La$_6$Al$_3$Ga$_2$Ge in No. 5; r²SCAN (remark: doubtful: the cell and its end members may not have kept one structure); energy of mixing ΔE$_{mix}$ (reference states: La$_2$AlGa and La$_2$AlGe, both in space group Amm2) -1.626 meV per atom